Simulation summary

crystal, space group, case, functional, remark, result
"cubic ZnS:Al (F-43m) with Al_Zn on 3.12% of Zn sites, 8.0×10²⁰ cm⁻³", -, "without spin-orbit coupling, periodic arrangement of neutral dopant atoms, undoped bulk r2SCAN cell dimensions", TASK on r2SCAN geometries, the same calculation in HSE06 missed its lab check, "rigid-band blue shift of the absorption edge of the undoped host at the same electron density 0.983 eV; optical effective mass for the same electron doping modeled by a rigid Fermi-level shift in the undoped host 0.488 m_0; ħω_p (unscreened, undoped host in the RBA, equal electron density) 1.50 eV"
GaAs, F-43m, "interstitial Ni at the perfect screw dislocation, Burgers vector 1/2⟨110⟩, line along ⟨110⟩, core structure: glide set, reconstructed with a double period, one defect per 16.0 Å of line", r2SCAN meta-GGA, this method missed its lab check in Si, "defect–dislocation binding energy at E_F = E_V + 0.14 eV, positive for attraction 1.06 eV; defect–dislocation binding energy at E_F = E_V + 0.79 eV, positive for attraction 1.09 eV"
4H-SiC, P6₃mc, "complex formed by scandium at the silicon position and a fluorine interstitial, 4H polytype, charge +1, spin 1/2, on the quasi-cubic site of Si, about Cs symmetry, nucleus: Sc with 1 F at 1.88 Å, 4 C at 2.06 to 2.20 Å and 3 Si at 2.60 Å, part of the defect, 2.17 Å from the atom with the most spin", HSE06 hybrid DFT, transition-metal guests' couplings missed their lab check, isotropic component of the ⁴⁵Sc hyperfine interaction 28.9 MHz; ⁴⁵Sc dipolar hyperfine coupling constant T (A_∥ = a_iso + 2T) 28.1 MHz
HCl* to Cl* + H* step over Si-terminated Mo₃Si(110) pre-covered by C at 8.9 per nm², -, A = 1.35 nm², RPBE//rev-vdW-DF2, not checked against measurements; the surface itself rearranges; may include a further rebuilding of the surface, ΔE of reaction with adsorbates at infinite separation -1.72 eV